Calculated properties

With HSE06 + SOC, we obtain for p-type carriers in CdInPSe (space group R3m, rhombohedral) a maximum PF/τ at 300 K with a Seebeck coefficient of at least 100 μV/K in magnitude of 7.5 ×10¹⁰ W/(m K² s) and a maximum PF/τ at 600 K with a Seebeck coefficient of at least 100 μV/K in magnitude of 33 ×10¹⁰ W/(m K² s).

With r²SCAN, we obtain for BeSO4 (space group I-4) (at 300 K) a κL,a of 18 W m⁻¹ K⁻¹, a b-axis lattice thermal conductivity of 18 W m⁻¹ K⁻¹ and a κph ∥ c of 14 W m⁻¹ K⁻¹.

With r²SCAN, we obtain for Ga₂Ge₂O₇ (space group C2/m, monoclinic) a K of 173 GPa.

Calculations on SrZrGe₂O₇ (space group C2, monoclinic) (for T = 600 K) with r²SCAN yield a third- to second-order force ratio F3/F2 in percent at classical thermal displacements of 21, a 4ph percentage of the scattering rate of heat-carrying modes of 27 and a percentage of κ_lat carried by phonon coherences of 39.